First-principles data

transition-state theory on rev-vdW-DF2//r2SCAN+rVV10 gives the reaction [C4H11O3Si]* + Mo(CO)6 → [C4H11O3Si]Mo(CO)5* + CO at a full inhibitor layer of butyltrihydroxysilane (bound by Si(nBu)(OH)3 + NH2* → SiC4H11O3* + NH3; 3.4 per nm²) on amorphous Si3N4 film surface with NH2 and NH site densities of 4.3 and 4.3 nm⁻², respectively (supercell area 1.16 nm², p_gas = 10 Pa) (remark: not checked against measurements; from a constrained structure, not a true saddle; its edge-sharing tetrahedra may be unusually reactive; one patch of a glass that a learned potential made; the slab has a lower form; with estimated vibrations) a kB T² d ln k/dT for the reaction from the adsorbed state at 250 °C of 1.84 eV, a common logarithm of the forward reaction rate coefficient (per second, from the adsorbed state) at 250 °C of -5.5 and a log10 of the reaction probability per impingement at T = 250 °C of -18.9.
transition-state theory on optB88-vdW//r2SCAN+rVV10 predicts that the reaction O-H* + MoCl5 → O-MoCl4* + HCl at a full inhibitor layer of (dimethylamino)trimethylsilane (bound by SiMe3(NMe2) + H* → SiC3H9* + C2H7N; 2.5 per nm²) on a-HfO2 with a surface OH coverage of 6.7 per nm² (supercell area 1.19 nm², p_gas = 10 Pa) (remark: not checked against measurements; from a constrained structure, not a true saddle; one patch of a glass that a learned potential made; with estimated vibrations) has a kB T² d ln k/dT for the reaction from the adsorbed state at 400 °C of 0.64 eV, a common logarithm of the forward reaction rate coefficient (per second, from the adsorbed state) at 400 °C of 5.9 and a log10 of the reaction probability per impingement at T = 400 °C of -4.8.
transition-state theory on r2SCAN+rVV10 predicts that the reaction O-H* + hexyne → O-(hexyne·H)* (hexyne = 3-hexyne) on a-SiO2 with a surface OH coverage of 4.1 per nm² (supercell area 1.45 nm², p_gas = 10 Pa) (remark: this method missed its lab check on sticking probabilities; one patch of a glass that a learned potential made; the slab has a lower form) has a kB T² d ln k/dT for the reaction from the adsorbed state at 250 °C of 1.41 eV, a log10 A (s⁻¹), reaction from the adsorbed state, 250 °C of 11.0, a common logarithm of the forward reaction rate coefficient (per second, from the adsorbed state) at 250 °C of -2.6, a lg(k_rev/s⁻¹), T = 250 °C of -6.9 and a log10 of the reaction probability per impingement at T = 250 °C of -11.7.
transition-state theory on ωB97M-V//r2SCAN+rVV10 predicts that the reaction Ge-H* + BCl3 → Ge-Cl* + BHCl2 on Ge(100) (2×1) reconstructed surface with every dimer atom capped by one H (supercell area 1.28 nm², p_gas = 10 Pa) (remark: r2SCAN+rVV10 missed its lab check on sticking probabilities) has a kB T² d ln k/dT for the reaction from the adsorbed state at 250 °C of 0.50 eV, a common logarithm of the forward reaction rate coefficient (per second, from the adsorbed state) at 250 °C of 7.8, a lg(k_rev/s⁻¹), T = 250 °C of 6.1 and a log10 of the reaction probability per impingement at T = 250 °C of -7.1.
transition-state theory on rev-vdW-DF2//r2SCAN+rVV10 predicts that the reaction O-H* + TiCl4 → O-TiCl3* + HCl at a full inhibitor layer of butanethiol (bound by BuSH + OH* → C4H9S* + H2O; 2.7 per nm²) on a-TiO2 with a surface OH coverage of 4.1 per nm² (supercell area 1.46 nm², p_gas = 10 Pa) (remark: not checked against measurements; an unconfirmed saddle; one patch of a glass that a learned potential made; with estimated vibrations) has a kB T² d ln k/dT for the reaction from the adsorbed state at 250 °C of 0.80 eV, a common logarithm of the forward reaction rate coefficient (per second, from the adsorbed state) at 250 °C of 5.4, a lg(k_rev/s⁻¹), T = 250 °C of 12.8 and a log10 of the reaction probability per impingement at T = 250 °C of 0.0.
transition-state theory on HSE06-D3(BJ)//r2SCAN+rVV10 predicts that the reaction [C6H5S]* + Mo(CO)6 → [C6H5S]Mo(CO)5* + CO at a full inhibitor layer of benzenethiol (bound by PhSH + OH* → C6H5S* + H2O; 2.7 per nm²) on a-Al2O3 with a surface OH coverage of 7.2 per nm² (supercell area 1.11 nm², p_gas = 10 Pa) (remark: not checked against measurements; from a constrained structure, not a true saddle; one patch of a glass that a learned potential made; the slab has a lower form; with estimated vibrations) has a kB T² d ln k/dT for the reaction from the adsorbed state at 250 °C of 1.39 eV, a common logarithm of the forward reaction rate coefficient (per second, from the adsorbed state) at 250 °C of -1.2, a lg(k_rev/s⁻¹), T = 250 °C of 5.6 and a log10 of the reaction probability per impingement at T = 250 °C of -9.4.
transition-state theory on optB88-vdW//r2SCAN+rVV10 gives the reaction C4H12NOSi* + H2 → C4H13NOSi + H* at a full inhibitor layer of bis(dimethylamino)dimethylsilane (bound by SiMe2(NMe2)2 + H* → SiC4H12N* + C2H7N; 2.3 per nm²) on hydroxylated m-ZrO2(-111) with 4.5 bridging OH/nm² (supercell area 1.33 nm², p_gas = 10 Pa) (remark: r2SCAN+rVV10 missed its lab check on layers' densities and losses; a higher saddle may lie on the way; with estimated vibrations) a kB T² d ln k/dT for the reaction from the adsorbed state at 250 °C of 1.73 eV, a common logarithm of the forward reaction rate coefficient (per second, from the adsorbed state) at 250 °C of -5.1, a lg(k_rev/s⁻¹), T = 250 °C of 12.8 and a log10 of the reaction probability per impingement at T = 250 °C of -23.5.
transition-state theory on rev-vdW-DF2//r2SCAN+rVV10 predicts that the reaction [C2H3O2]* + HfCp2Me2 → Me* + [C2H3O2]Hf(C5H5)2Me* (HfCp2Me2 = bis(cyclopentadienyl)dimethylhafnium) at a full inhibitor layer of acetic acid (bound by AcOH → C2H3O2* + ½ H2; 7.4 per nm²), less one molecule per cell, on pristine W(110) (supercell area 1.48 nm², p_gas = 10 Pa) (remark: not checked against measurements; from a constrained structure, not a true saddle; with estimated vibrations) has a kB T² d ln k/dT for the reaction from the adsorbed state at 250 °C of 3.88 eV, a common logarithm of the forward reaction rate coefficient (per second, from the adsorbed state) at 250 °C of -27.4 and a log10 of the reaction probability per impingement at T = 250 °C of -42.4.
transition-state theory on optB88-vdW//r2SCAN+rVV10 gives the reaction Si-H* + GeH4 → Si-GeH3* + H2 on Si(110) surface with each topmost Si atom capped by one hydrogen atom (supercell area 1.25 nm², p_gas = 10 Pa) (remark: r2SCAN+rVV10 missed its lab check on sticking probabilities) a kB T² d ln k/dT for the reaction from the adsorbed state at 250 °C of 2.16 eV, a common logarithm of the forward reaction rate coefficient (per second, from the adsorbed state) at 250 °C of -9.0 and a log10 of the reaction probability per impingement at T = 250 °C of -21.7.
transition-state theory on optB88-vdW//r2SCAN+rVV10 gives the reaction Hf(NEtMe)4 → C12H31HfN4* + H* (by C-H scission; Hf(NEtMe)4 = tetrakis(ethylmethylamido)hafnium) on pristine Mo(110) (supercell area 1.12 nm², p_gas = 10 Pa) (remark: r2SCAN+rVV10 missed its lab check on sticking probabilities; crowded by its periodic images) a kB T² d ln k/dT for the reaction from the adsorbed state at 250 °C of 0.38 eV, a common logarithm of the forward reaction rate coefficient (per second, from the adsorbed state) at 250 °C of 9.7, a lg(k_rev/s⁻¹), T = 250 °C of 5.2 and a log10 of the reaction probability per impingement at T = 250 °C of 0.0.
transition-state theory on rev-vdW-DF2//r2SCAN+rVV10 predicts that the reaction C4H9S* + H2O → BuSH + OH* at a full inhibitor layer of butanethiol (bound by BuSH + OH* → C4H9S* + H2O; 4.1 per nm²) on a-WO3 surface (4.1 OH nm⁻²) representing the native oxide of tungsten (supercell area 1.46 nm², p_gas = 10 Pa) (remark: r2SCAN+rVV10 missed its lab check on layers' densities and losses; an approximate top, which may be no true saddle; one patch of a glass that a learned potential made; with estimated vibrations) has a kB T² d ln k/dT for the reaction from the adsorbed state at 250 °C of 1.49 eV, a common logarithm of the forward reaction rate coefficient (per second, from the adsorbed state) at 250 °C of -0.8, a lg(k_rev/s⁻¹), T = 250 °C of -2.7 and a log10 of the reaction probability per impingement at T = 250 °C of -12.0.
transition-state theory on rev-vdW-DF2//r2SCAN+rVV10 predicts that the reaction [C6H6N]* + HfCl4 → Cl* + [C6H6N]HfCl3 at a full inhibitor layer of aniline (bound by aniline + OH* → C6H6N* + H2O; 4.3 per nm²), less one molecule per cell, on amorphous InGaZnO4 with 6.9 OH per nm² (1.16 nm² cell, gas at 10 Pa) (remark: not checked against measurements; from a constrained structure, not a true saddle; one patch of a glass that a learned potential made; the slab has a lower form; with estimated vibrations) has a kB T² d ln k/dT for the reaction from the adsorbed state at 250 °C of 1.00 eV, a common logarithm of the forward reaction rate coefficient (per second, from the adsorbed state) at 250 °C of 3.5, a lg(k_rev/s⁻¹), T = 250 °C of 10.5 and a log10 of the reaction probability per impingement at T = 250 °C of -5.5.
transition-state theory on r2SCAN+rVV10 gives the reaction [C5H4N]* + Hf(MeCp)2Me(OMe) → Me* + [C5H4N]Hf(MeCp)2(OMe)* (Hf(MeCp)2Me(OMe) = methoxo(methyl)bis(methylcyclopentadienyl)hafnium) at a full inhibitor layer of pyridine (bound by pyridine → C5H4N* + ½ H2; 4.7 per nm²), less one molecule per cell, on pristine Cu(111) (supercell area 1.48 nm², p_gas = 10 Pa) (remark: not checked against measurements; from a constrained structure, not a true saddle; with estimated vibrations) a kB T² d ln k/dT for the reaction from the adsorbed state at 250 °C of 2.76 eV, a log10 A (s⁻¹), reaction from the adsorbed state, 250 °C of 12.7, a common logarithm of the forward reaction rate coefficient (per second, from the adsorbed state) at 250 °C of -13.9 and a log10 of the reaction probability per impingement at T = 250 °C of -24.1.
transition-state theory on HSE06-D3(BJ)//r2SCAN+rVV10 predicts that the reaction O-H* + AlMe3 → O-AlMe2* + CH4 (AlMe3 = trimethylaluminium) on Cu2O(100) with 5.6 bridging OH per nm² (a model of copper's native oxide) (1.43 nm² cell, gas at 10 Pa) (remark: r2SCAN+rVV10 missed its lab check on sticking probabilities) has a kB T² d ln k/dT for the reaction from the adsorbed state at 250 °C of 0.44 eV, a common logarithm of the forward reaction rate coefficient (per second, from the adsorbed state) at 250 °C of 8.5, a lg(k_rev/s⁻¹), T = 250 °C of -1.6 and a log10 of the reaction probability per impingement at T = 250 °C of 0.0.
transition-state theory on r2SCAN+rVV10 gives the reaction ZrCl4 → ZrCl3* + Cl* on bare (100) face of TiN (supercell area 1.16 nm², p_gas = 10 Pa) (remark: this method missed its lab check on sticking probabilities) a kB T² d ln k/dT for the reaction from the adsorbed state at 250 °C of 1.49 eV, a log10 A (s⁻¹), reaction from the adsorbed state, 250 °C of 13.4, a common logarithm of the forward reaction rate coefficient (per second, from the adsorbed state) at 250 °C of -1.0, a lg(k_rev/s⁻¹), T = 250 °C of 11.5 and a log10(forward TOF / s⁻¹) at 250 °C, without the back reaction of -1.0.
transition-state theory on optB88-vdW//r2SCAN+rVV10 gives the reaction HfCl4 → HfCl3* + Cl* at a full inhibitor layer of ethanol (bound by EtOH → C2H5O* + ½ H2; 5.4 per nm²) on bare Co(0001) (1.47 nm² cell, gas at 10 Pa) (remark: not checked against measurements; from a constrained structure, not a true saddle; the inhibitors move aside, over an unknown barrier; the top may be a constrained point on the way into the layer; with estimated vibrations) a kB T² d ln k/dT for the reaction from the adsorbed state at 250 °C of 0.56 eV, a common logarithm of the forward reaction rate coefficient (per second, from the adsorbed state) at 250 °C of 6.7, a lg(k_rev/s⁻¹), T = 250 °C of 5.5 and a log10(forward TOF / s⁻¹) at 250 °C, without the back reaction of -2.1.
transition-state theory on rev-vdW-DF2//r2SCAN+rVV10 predicts that the reaction RuO4 → RuO3* + O* at a full inhibitor layer of butylphosphonic acid (bound by BuPO3H2 → PC4H10O3* + ½ H2; 5.7 per nm²), less one molecule per cell, on pristine Ru(0001) (supercell area 1.57 nm², p_gas = 10 Pa) (remark: not checked against measurements; from a constrained structure, not a true saddle; other bonds change too; the adsorbed precursor is ionized, so this holds only at about one per cell; the rate leaves out the wait in a deeper state, so may be far too fast; the reference layer relaxed to a lower form; the top may be a constrained point on the way into the layer; with estimated vibrations) has a kB T² d ln k/dT for the reaction from the adsorbed state at 250 °C of 0.18 eV and a common logarithm of the forward reaction rate coefficient (per second, from the adsorbed state) at 250 °C of 9.9.
transition-state theory on optB88-vdW//r2SCAN+rVV10 gives the reaction [C6H6N]* + Ru(tmm)(CO)3 → [C6H6N]Ru(tmm)(CO)2* + CO (Ru(tmm)(CO)3 = tricarbonyl(trimethylenemethane)ruthenium) at a full inhibitor layer of aniline (bound by aniline + OH* → C6H6N* + H2O; 3.8 per nm²) on disordered RuO2 layer on Ru(0001), with 3.8 OH per nm² (a model of ruthenium's native oxide) (1.57 nm² cell, gas at 10 Pa) (remark: not checked against measurements; from a constrained structure, not a true saddle; its electronic state is in doubt; one patch of a glass that a learned potential made; with estimated vibrations) a kB T² d ln k/dT for the reaction from the adsorbed state at 250 °C of 3.45 eV, a common logarithm of the forward reaction rate coefficient (per second, from the adsorbed state) at 250 °C of -20.8 and a log10 of the reaction probability per impingement at T = 250 °C of -33.2.
transition-state theory on optB88-vdW//r2SCAN+rVV10 predicts that the reaction MoCl5 → MoCl4* + Cl* at a full inhibitor layer of pyridine (bound by pyridine → C5H4N* + H*; 3.8 per nm²), less one molecule per cell, on bare (001) face of TiSi2 in the C54 structure (Strukturbericht notation) (supercell area 1.57 nm², p_gas = 10 Pa) (remark: not checked against measurements; the inhibitors move aside, over an unknown barrier; the slab has a lower form; with estimated vibrations) has a kB T² d ln k/dT for the reaction from the adsorbed state at 400 °C of 0.18 eV, a common logarithm of the forward reaction rate coefficient (per second, from the adsorbed state) at 400 °C of 11.9 and a log10 of the reaction probability per impingement at T = 400 °C of 0.0.
transition-state theory on ωB97M-V//r2SCAN+rVV10 predicts that the reaction O-H* + MoO2Br2 → O-MoO2Br* + HBr on OH-terminated a-MoO3 (4.1 OH/nm²) as a model for molybdenum native oxide (supercell area 1.46 nm², p_gas = 10 Pa) (remark: r2SCAN+rVV10 missed its lab check on sticking probabilities; an upper limit; from a constrained structure, not a true saddle; one patch of a glass that a learned potential made; with estimated vibrations) has a kB T² d ln k/dT for the reaction from the adsorbed state at 250 °C of 1.01 eV, a common logarithm of the forward reaction rate coefficient (per second, from the adsorbed state) at 250 °C of 3.0 and a log10 of the reaction probability per impingement at T = 250 °C of -9.0.
transition-state theory on optB88-vdW//r2SCAN+rVV10 gives the reaction [C5H6O2]H* + HfCl4 → [C5H6O2]HfCl3* + HCl at a full inhibitor layer of acetylacetone (enol) (bound by Hacac → C5H7O2* + ½ H2; 2.4 per nm²) on bare Pt(111) (1.67 nm² cell, gas at 10 Pa) (remark: not checked against measurements; with estimated vibrations) a kB T² d ln k/dT for the reaction from the adsorbed state at 250 °C of 0.63 eV, a common logarithm of the forward reaction rate coefficient (per second, from the adsorbed state) at 250 °C of 7.0 and a log10 of the reaction probability per impingement at T = 250 °C of -1.2.